| Crystal | Symmetry | Case | Functional | Result |
|---|---|---|---|---|
| YNi2In | P63/mmc | (10-10) surface, 7.5 Å film | PBEsol | electronic DOS in a window of about ±0.2 eV centered on the Fermi energy 0.709 states/eV per atom |
| RbBS3(001) slab | P21/c, No. 14 | film 5.6 angstroms in thickness | MACE-MPA-0+D3(BJ) (machine-learned potential) | surface energy 0.44 J/m^2 |
| Cd4ZnS4Te | I-4m2 | (100) surface, 4.1 Å film | PBEsol | ionisation energy 5.13 eV |
| V3Mo | Cmcm | (110) surface, 9.8 Å film | HSEsol | WF 4.08 eV |